Crystal  Space group  Method  Remark  ΔE_mix vs. Immm Rb₂CdFCl₃ and Immm K₂CdFCl₃ [meV atom⁻¹]
KRbCdFCl₃  Imm2  DFT (PBEsol)  doubtful: the cell and its end members may not have kept one structure  0.465